Q: What does DFT (PBEsol) give for S randomly substituted for Al in NiAl in Pm-3m, No. 221 (2.8 per 100 lattice sites, or 6% of the Al sites)?
A: The density of states at the Fermi level is 0.39 states/(eV atom).

Q: What does HSE06 on r2SCAN geometries give for a Zn atom (neighbours O at 1.94, 1.96, 2.00 and 2.09 Å; nearest metal Ga at 2.86 Å; 4.67 Å from the defect) at an O vacancy with one H 2.4 Å away (charge 0; as H on metal; the missing O was bonded to 1 Ga and 3 Zn; the metals nearest to the vacant site are Ga at 1.7 Å, Zn at 2.1 Å, Zn at 2.1 Å, Zn at 2.5 Å and Ga at 3.2 Å) in amorphous GaZnO_x (Ga/Zn = 1/5) (remark: not checked against measurements; a learned potential made the glass; the isotropic part lacks core polarization; this form is never the stable one in HSE06)?
A: The A_iso(⁶⁷Zn) is 4.4 MHz, the smallest-magnitude principal component of the zinc-67 hyperfine interaction is 4.0 MHz, the intermediate-magnitude principal value of the ⁶⁷Zn hyperfine tensor is 4.1 MHz and the ⁶⁷Zn hyperfine coupling A_zz (largest-magnitude principal value) is 5.1 MHz.

Task: estimate the r2SCAN+rVV10 result for pyridine adsorbed on bare amorphous HfO2 (coverage 0.84 per nm², intact) (remark: one small patch, and a learned potential made the glass).
Answer: net atoms-in-molecules (Bader) charge on the adsorbate 0.09 e and adsorption-induced change in vacuum level, ΔE_vac -1.26 eV

Task: estimate the result of a mean-field microkinetic model on optB88-vdW//rev-vdW-DF2 (worse than guessing on published processes) for thermal ALD of NiSi on Ni/Si-terminated NiSi(010) (axes b < a < c) from NiCp2, then SiH2Cl2 (doses: 10 Pa for 2 s then 100 Pa for 10 s, with 5 s purges) (remark: this model missed its lab check; growth from the precursor alone may be false; the model has no sink for the precursor's carbon, so any that stays limits growth; some by-products' volatility is assumed; self-limited growth, with solid SiC favoured; not yet steady).
Answer: net growth per cycle (GPC) of Ni at 200 °C 0.66 atoms/nm² and net growth per cycle (GPC) of Si at 200 °C 0.67 atoms/nm²

Task: estimate the r2SCAN ΔSCF on r2SCAN+rVV10 geometries result for an O atom (in C4H13HfO4; bonded to C and Hf; one of 3 alike) of reacted Hf(OMe)4 (turned into C4H13HfO4 (with H from the slab, on O)) on a-SiO2 capped with 2.1 trimethylsiloxy and 2.1 OH groups per nm² (coverage 0.69 per nm²) (remark: not checked against measurements; one small patch, and a learned potential made the glass; the surface is metastable, as it has a lower form; other products may be lower).
Answer: ΔBE(O 1s) vs. O bonded to C and Hf in Hf(OMe)4(g) -1.18 eV, initial-state part of the O 1s shift (relative to O bonded to C and Hf in gaseous Hf(OMe)4) -0.30 eV and final-state (screening) part of the O 1s shift (relative to O bonded to C and Hf in gaseous Hf(OMe)4) -0.88 eV

Task: estimate the HISS result for O_i near the interfaces of ZrO2 with a SiO2 interlayer on Si(001) (1.5 Å into the amorphous SiO2 from interface 3, the second interface of SiO2 with ZrO2, bonded to 1 O + 1 Si at charge 0, bonded to 2 Si at charge -2) (remark: one site in one model; one charge is only metastable; not converged with the cell's size; the same calculation in HSE06 missed its lab check).
Answer: ε(0/-2) − E_VBM, Si -0.61 eV and ε(-1/-2) − E_VBM, Si -1.26 eV

Q: What does r2SCAN with semicore states give for an O atom (bonded to 3 Ga at 1.86 to 1.94 Å) (the higher in coupling of 2 such) in amorphous Ga2O3 (a-Ga2O3) (defect-free, quenched sample 6) (remark: such values missed their lab check; a learned potential made the glass)?
A: The ¹⁷O quadrupole coupling C_Q (eQV_zz/h) is 6.11 MHz.

Q: What does optB88-vdW//rev-vdW-DF2 give for the reaction HCOOH* → HCOO* + H* on Ru(10-15) precovered with 1.8 (Cp) per nm² (1.69 nm² cell) (remark: the same calculation in rev-vdW-DF2 missed its lab check on clean surfaces' barriers; any barrier to entering the layer is left out)?
A: The saddle-point energy with respect to the gaseous reactant is -0.89 eV.

Task: estimate the DFT (r2SCAN) result for an extra Au atom in amorphous Al2O3 (charge +1, Fermi level at mid-gap, mean over cells' lowest sites) (remark: not checked against measurements; a learned potential made the glass).
Answer: heat of solution relative to bulk Au 2.60 eV and solution energy relative to an isolated Au atom -0.82 eV

Task: estimate the DFT (PBEsol) result for antipolar orthorhombic Pbca ZrO2 with cation fractions of 6.25% lanthanum and 3.12% molybdenum (stress-free, one quasi-random Zr29La2MoO64 cell) (remark: not checked against measurements).
Answer: shortest cell edge in the pseudocubic setting 5.061 Å, intermediate pseudocubic lattice parameter 5.106 Å and longest pseudocubic lattice constant 5.268 Å

Task: estimate the DFT-LDA result for zinc blende AlN co-doped with 4.17% Li and 8.33% Si on the cation sites (stress-free, one quasi-random Al42Si4Li2N48 cell) (remark: not checked against measurements).
Answer: energy relative to the wurtzite phase 72.2 meV per formula unit

Q: What does LDA on r2SCAN+rVV10 geometries give for the 6-cation-layer free-standing (10-10) slab of hexagonal wurtzite AlN (P63mc) (3×2 cell, bare, doped with 1 Y for Al per 92 Å² cell, dopants in the second cation layer) (remark: not checked against measurements)?
A: The solution energy (taking up rock-salt YN and giving off wurtzite AlN) is 1.613 eV per Y and the ΔE_vac(doped) − ΔE_vac(undoped) with ΔE_vac taken as dopant-side face minus far face is -0.23 eV.

Q: What does ωB97M-V/SMD//B3LYP-D4 with no outer waters and a literature proton hydration energy give for the aqueous-phase deprotonation step [Sc(C2H5O7P2)(H2O)4] → [Sc(C2H5O7P2)(OH)(H2O)3]⁻ + H⁺ (ligand, in any protonation state: 1-hydroxyethane-1,1-diphosphonate) (remark: this method missed its lab check; the method's mean absolute error on like measurements is 4.1 log units)?
A: The acid dissociation constant (pKa) at 25 °C is 3.3 and the standard reaction free energy ΔG° at 25 °C is 18.9 kJ/mol.

Task: estimate the HSE06 on r2SCAN geometries result for a Ga atom (bonded to 4 O; 3.75 Å from the defect) at an O vacancy holding one H (charge -1; as H on metal; the missing O was bonded to 2 In and 1 Ga; nearest metals Ga at 1.9 Å, In at 2.3 Å, In at 2.3 Å, In at 3.3 Å and In at 3.5 Å) in amorphous In-Ga-Zn oxide (In:Ga:Zn = 3:2:1) (remark: such values missed their lab check; a learned potential made the glass; it may ionize in a larger cell; metals trap two of the electrons, and in HSE06 such forms are almost never as stable as charge +1).
Answer: ⁷¹Ga quadrupole coupling constant (C_Q) 8.3 MHz

Q: What does DFT (PBEsol) give for Pd2Al3 in P-3m1 (D513 structure, in shear on (0001) along [-12-10], other stresses relaxed) (remark: the same calculation in r2SCAN missed its lab check; the indices depend on the axes' setting, which may be turned 180° about c from the usual one)?
A: The ideal shear strength (first maximum of the true stress) is 9.45 GPa.

Task: estimate the r2SCAN+rVV10 result for the band of the in-plane vibration of H bonded to three Mo (the higher in wavenumber of 2 such; one mode per cell) at the reacting site after the step AlHMe2 → AlMe2* + H* on uncovered (110) face of molybdenum (1.1 nm² cell) (remark: not checked against measurements; the product may have lower forms).
Answer: surface-normal component of the infrared intensity per cell 0.1 km/mol

Task: estimate the DFT (r2SCAN) result for Te-site-doped CdTe (F-43m) with 4.5×10²⁰ Br atoms per cm³ (3.12% of that sublattice) (periodic array of neutral dopants, at the undoped r2SCAN+rVV10 lattice, no spin-orbit coupling) (remark: the same calculation in HSE06 missed its lab check).
Answer: ΔE_BM (pristine host, rigid-band model, equal electron density) 1.109 eV, Drude effective mass of the dopant-free host with as many conduction electrons, modelled with rigid bands 0.360 mₑ and unscreened plasma energy of the undoped host in the rigid-band approximation at the same electron concentration 1.31 eV

Q: What does r2SCAN on HSE06 geometries give for the O–C complex (O(N)–C(B)) in c-BN (charge +1, spin 1/2, about C3v symmetry, nucleus: B with 4 N at 1.54 to 1.58 Å, 2.33 Å from the atom with the most spin, mean of 3 alike) (remark: in a test radical the isotropic part was over 25% off the all-electron value)?
A: The a_iso(¹¹B) is 27.3 MHz and the dipolar hyperfine coupling T of ¹¹B (A∥ = a_iso + 2T) is 2.49 MHz.

Q: What does HSE06 on r2SCAN geometries give for a Ga atom (bonded to 5 O; to 4 O without the defect; 3.77 Å from the defect) at an O vacancy (charge 0; the missing O was bonded to 2 Ga and 1 Zn; nearest metals Ga at 1.5 Å, Ga at 1.6 Å, Zn at 2.4 Å, Zn at 3.1 Å and Ga at 3.2 Å) in amorphous GaZnO_x (Ga/Zn = 2/1) (remark: such values missed their lab check; a learned potential made the glass)?
A: The ⁷¹Ga quadrupole coupling constant (C_Q) is 18.2 MHz.

Task: estimate the HSE06 on r2SCAN geometries result for an O atom (of a hydroxyl; neighbours Zn at 1.94 Å (which has 4 O), Zn at 2.07 Å (4 O), In at 2.30 Å (6 O); H at 0.985 Å; 0.99 Å from the defect) at an O vacancy holding two H (charge +2; as one H on metal and a hydroxyl; the missing O was bonded to 2 In and 2 Zn; nearest metals Zn at 1.9 Å, In at 2.2 Å, In at 2.5 Å, Zn at 2.6 Å and Ga at 3.3 Å) in a-InGaZnO (In:Ga:Zn = 1:1:2) (remark: such values missed their lab check; a learned potential made the glass).
Answer: ¹⁷O quadrupole coupling C_Q (eQV_zz/h) -4.64 MHz and η_Q 0.48

Task: estimate the ωB97M-V with measured sublimation enthalpies result for the reaction Co(iPr-amd)2(g) + 9/5 SiH(CH3)3(g) → Co(s) + 9/5 Si(CH3)3(N(C(CH3)(NCH(CH3)2))(CH(CH3)2))(g) + 2/5 HCN(g) + 6/5 CH4(g) (iPr-amd: N,N'-diisopropylacetamidinate) (remark: this method missed its lab check).
Answer: 298 K reaction enthalpy -1.85 eV

Task: estimate the rev-vdW-DF2//r2SCAN+rVV10 result for Br adsorbed on clean W(110), coverage 14.2 nm⁻² (0.85 nm² cell) (remark: a rebuilt layer, which a real surface needn't reach; r2SCAN+rVV10 missed its lab check on level shifts).
Answer: work function (WF) 5.19 eV and ΔΦ relative to the unmodified surface 0.19 eV

Q: What does binary-encounter-Bethe (BEB) theory on G0W0 levels//ωB97X-D3(BJ) give for gaseous Al(acac) (name: (acetylacetonato)aluminium) (remark: this method missed its lab check)?
A: The peak total electron-impact ionisation cross-section is 18.8 Å².

Q: What does ωB97M-V//ωB97X-D3(BJ) give for the reactant complex of the gas-phase oxidative addition NiCl2 + N2H4 → Ni(NH2)2Cl2 (triplet) (remark: not checked against measurements)?
A: The H(298 K) − ΣH(free reactants, 298 K) is -132.1 kJ/mol.

Task: estimate the optB88-vdW//rev-vdW-DF2 result for the bond scission of adsorbed CFO that gives CO* and F* on rhodium (100) (remark: not checked against measurements).
Answer: ΔE_rxn (species adsorbed separately) -0.83 eV

Task: estimate the r2SCAN-D4//ωB97X-D3(BJ) result for gaseous Co(EtCp)(OH)⁺ (singlet, cation of: (ethylcyclopentadienyl)(hydroxo)cobalt) (remark: a ground state's spin is unsure).
Answer: E_elec(quintet) − E_elec(singlet) 0.67 eV

Q: What does RPBE at r2SCAN's lattice give for the vacancy–Si complex (v(O)–Si(Y)) in cubic Y2O3 in Ia-3, No. 206 (charge -3, C1 symmetry)?
A: The d(Si–O) at the defect is 1.781 Å.

Q: What does DFT (r2SCAN) give for an ordered alloy with Mn on 1 of 16 Cu sites in Cu in Fm-3m (neutral Cu15Mn cell of symmetry Im-3m, in tension along [110], other stresses relaxed)?
A: The total magnetization per 16-atom cell under 0% tensile strain is 4.34 μB, the total magnetization per 16-atom cell under 1% tensile strain is 4.34 μB, the total magnetization per 16-atom cell under 2.5% tensile strain is 4.34 μB, the total magnetization per 16-atom cell under 5% tensile strain is 4.35 μB, the total magnetization per 16-atom cell under 6.2% tensile strain is 4.35 μB and the total magnetization per 16-atom cell under 6.9% tensile strain is 4.35 μB.

Task: estimate the DFT (r2SCAN) result for diffusion of the pair of substitutional Ti and a vacancy on Cu sites along the (211) twin boundary in θ-CuAl2 (remark: not checked against measurements; the defect's lowest form includes an antisite, and might come apart).
Answer: point-defect segregation energy from bulk CuAl2 (negative if exothermic) -0.77 eV

Q: What does r2SCAN+rVV10 give for a vacuum-separated ZrO2 (001) slab containing 6 cation planes and constructed from the non-centrosymmetric orthorhombic structure (space group Pca2_1) (polar axis c, bare, faces named by its polarization as cut) (remark: this method missed its lab check; the film left that phase as it relaxed, and what it became depends on the search)?
A: The expansion (+) or contraction (−) of the 1–2 cation layer spacing relative to bulk (numbering starts at the face the polarization points toward) is 4.7 %, the expansion (+) or contraction (−) of the 2–3 cation layer spacing relative to bulk (numbering starts at the face the polarization points toward) is 4.3 %, the expansion (+) or contraction (−) of the 4–5 cation layer spacing relative to bulk (numbering starts at the face the polarization points toward) is 4.3 % and the expansion (+) or contraction (−) of the 5–6 cation layer spacing relative to bulk (numbering starts at the face the polarization points toward) is 4.7 %.

Q: What does RPBE//rev-vdW-DF2 give for Si3H8 adsorbed on Si-terminated IrSi(011) (axes b < a < c) precovered with 2.5 CH2CHCH2 per nm² (1.57 nm² cell) (remark: the same calculation in rev-vdW-DF2 missed its lab check on clean surfaces; it may split as it lands)?
A: The adsorption energy (negative values indicate binding) is 0.34 eV.

Q: What does r2SCAN ΔSCF on HSE06 geometries give for an O atom (bonded to 1 H at 0.97 Å, 1 Ga at 1.99 Å, 1 Zn at 2.17 Å and 1 In at 2.20 Å; bonded to the added H; 3.2 Å into the amorphous InGaZnO4 from the interface) at Cu on Ga's site with added H (charge 0; spin moment 1 μB; 3.6 Å into the amorphous InGaZnO4 from the interface) in a stack of bilayer model 2 of a-SiO2 on top of a-InGaZnO4 (remark: atoms' shifts narrowly missed their lab check; one small model of the interface; the mean of any spin-split line; a lower structure may be missing)?
A: The O 1s binding energy shift relative to the average inside the defect-free amorphous InGaZnO4 is 1.80 eV.